## HfSn3O8 (Immm)
HSE results
calculated widest gap near the Fermi level: 3.547 eV
calculated gap between filled and empty levels: 3.547 eV

## tetragonal ZrNi₂Cu (I4/mmm)
EAM (force field) results
volume: 13.1 Å³ per atom

## tetragonal HfZrN₂O (I4mm), (100) surface, 6.0 Å thick layer
GGA-PBEsol results
surface energy: 1.20 J/m²

## cubic Ba₂SrMnO₆ (Fm3̄m)
GGA-PBEsol results
lattice constant a: 8.352 Å
density: 5.850 g/cm³
mean distance to the nearest neighbour: 2.107 Å
mean distance from O to its nearest neighbour: 1.828 Å

## tetragonal CaPdBN (P4/nmm)
PET-MAD-S 1.6 (machine-learned potential) results
elastic constant C44: 60.85 GPa
Poisson's ratio (Hill average): 0.275
longitudinal speed of sound in a polycrystal: 6.246 km/s
transverse speed of sound in a polycrystal: 3.480 km/s
elastic Debye temperature: 485.4 K

## orthorhombic CuInSnSe₄ (Imma)
r²SCAN results
energy of formation: -0.49 eV per atom

## cubic Rb₃OI (Pm3̄m), substitutional Te impurity at the I site, 1-in-7 replacement
r²SCAN results
net spin moment of the cell: 1 μB
largest spin moment on one atom: 0.211 μB

## monoclinic NbMoW₁₂Al₂ (C2/m)
MS-B86bl results
calculated band gap: 0.00 eV

## Y4CuIn (P21/m), (001) surface, 8.4 Å film
N12 results
work function: 3.41 eV

## tetragonal HfAuAg (P4/mmm), (110) surface, 7.5 Å thick layer
HSE results
calculated band gap: 0.00 eV

## Ti3Co3Pt2Al2 (C2/m)
r²SCAN results
volume: 13.8 Å³ per atom

## Rb2TeO2F4, (110) film, about 10 Å thick ({10-10} on the underlying hexagonal axes)
TASK results
electron affinity: 1.40 eV

## D1a WNi₄, (101) surface, 9.0 Å thick layer
HISS results
calculated band gap: 0.00 eV

## cubic RaHfO₃ (Pm3̄m), neutral Ra-on-Hf antisite defect, simulation box of 35 atoms
rMS-RPBEl results
net spin moment of the cell: 1.998 μB
largest spin moment on one atom: 0.307 μB

## cubic V₆RhPd (Pm3̄), neutral vacancy on the Rh sublattice, simulation box of 32 atoms
DFT-LDA results
density of states within about 0.4 eV of the Fermi level: 1.241 states/eV per atom

## Ga6Sn (P4/nbm), (101) surface, 4.7 Å film
HSE results
remark: doubtful
density of states within about 0.2 eV of the Fermi level: 0.252 states/eV per atom